First-principles data

reduced-density amorphous InGaZnO4 (ρ = 4.75 g cm⁻³), O atom (bonded to 2 In, 1 Ga and 1 Zn at 2.03 to 2.21 Å), defect-free, quenched sample 1 / HSE06 on r2SCAN geometries (remark: such values missed their lab check; a learned potential made the glass) / ¹⁷O quadrupole coupling constant (C_Q) -1.71 MHz